Compound  Symmetry  Method  Remark  Result
DySCl  P21/c  HSE06 hybrid DFT  4f levels left out  calculated band gap 3.76 eV
N-wollastonite (YSiO2N)  C2/c  r2SCAN meta-GGA  -  electron density of states mass 0.54 m_e; effective density of conduction states at 300 K 1e+19 per cm³; distance to the next conduction band 0.19 eV; hole mass 7.2 m_e; hole density of states mass 6.7 m_e; effective density of valence states at 300 K 4.4e+20 per cm³
Al2GeO5  Cmcm  r2SCAN shifted to the HSE06 gap  -  onset of direct absorption at 1 per μm 6.34 eV; calculated onset above band gap 0.32 eV; onset of direct absorption at 10 per μm 6.93 eV; direct absorption at 589 nm 0.00 per μm; efficiency of an ideal solar cell 0.5 μm thick by direct absorption 0.0 %
Pb3MgCl8  R-3m  r2SCAN+rVV10  -  electron mass (in the ab plane) 0.54 m_e; electron mass (along c) 13 m_e
C12H36Cl2P4W  I-42m  r2SCAN+rVV10  -  mean spins with what they induce (W) 2 μB
LN (LiNbO3)  Amm2  r2SCAN shifted to the HSE06 gap  -  onset of direct absorption at 1 per μm 4.16 eV; calculated onset above band gap 0.67 eV; onset of direct absorption at 10 per μm 5.03 eV; direct absorption at 589 nm 0.00 per μm; efficiency of an ideal solar cell 0.5 μm thick by direct absorption 0.0 %
CaMgAu4Zn2  R-3m  r2SCAN meta-GGA  -  field gradient Vzz (Ca) -0.53 ×10²¹ V/m²; field gradient's asymmetry (Ca) 0.00; quadrupole coupling size (Ca) 0.526 MHz; highest NQR line (Ca) 0.113 MHz; field gradient Vzz (Mg) 0.03 ×10²¹ V/m²; field gradient Vzz (Zn) 4.25 ×10²¹ V/m²
Zr2Au3Ga  Fmmm  r2SCAN meta-GGA  -  width of hyperbolic range 0.00 eV; mean interband ε2 from 800 to 2500 nm 29